Simulation summary

Calculations on a-Se-As-Ge-Te (17 at.% As, 14 at.% Ge and 12 at.% Te, balance Se) with DFT (r2SCAN) (remark: a learned potential made the glass) yield a static relative permittivity of 11.4.
With DFT (r2SCAN), we obtain for amorphous silicon strontium yttrium oxide (Si0.52Sr0.35Y0.13O1.585) (remark: a learned potential made the glass) a static relative permittivity of 9.02.
With DFT (r2SCAN), we obtain for a-BSiAlON (19.9 at.% B, 15.8 at.% Si, 4.9 at.% Al, 40.4 at.% O and 19 at.% N) (remark: a learned potential made the glass) a static relative permittivity of 4.85.
With DFT (r2SCAN), we obtain for amorphous Si85Y9Al6 oxynitride with 37% N (remark: a learned potential made the glass) a static relative permittivity of 6.59.